First-principles data

[harmonic transition-state theory on optB88-vdW//rev-vdW-DF2] elementary step Al(N(CH3)2)(C2H5)2* ⟶ Al(C2H5)2* + N(CH3)2* on Al/Sc-terminated Al3Sc(111) (remark: the same calculation in rev-vdW-DF2 missed its lab check on barriers): log10 k_fwd (s⁻¹) at 200 °C = 6.7, log10 k_fwd (s⁻¹) at 300 °C = 7.9, log10 k_fwd (s⁻¹) at 400 °C = 8.7, log10(k_rev/s⁻¹) at 300 °C, per site at unit coverages = 8.6, log10 of the reactive sticking probability at 300 °C = 0.0
[RPBE] LuNi4B (P6/mmm) (remark: not checked against measurements): a-axis ρ₀λ figure of merit in the constant-mean-free-path approximation = 23.5 ×10⁻¹⁶ Ω m², resistivity–mean free path product for transport along c, constant-λ approximation = 9.43 ×10⁻¹⁶ Ω m², direction-averaged ρ₀λ product (constant mean free path approximation) = 15.7 ×10⁻¹⁶ Ω m²
[DFT-r2SCAN] amorphous indium gallium zinc oxide with an atomic ratio of In:Ga:Zn = 3:1:2, O atom (bonded to 3 In and 1 Ga; 2.99 Å from the defect) at an O vacancy (charge 0; the missing O was bonded to 3 In; nearest metals In at 1.8 Å, In at 1.8 Å, In at 2.1 Å, Ga at 3.6 Å and Zn at 3.7 Å) (remark: such values missed their lab check; a learned potential made the glass): electric quadrupole coupling constant C_Q of the O-17 nucleus = 1.51 MHz, ηQ = 0.79
[RPBE] Mn at the Σ9 symmetric tilt grain boundary with [1-10] tilt axis and (221) habit plane in fcc Cu, one solute atom per 0.77 nm² (remark: only its sign in r2SCAN was checked against measurements): Rice-Wang embrittlement energy per solute atom, signed negative for embrittlers and positive for cohesion enhancers, solute at its lowest-energy site on either fracture surface = 0.08 eV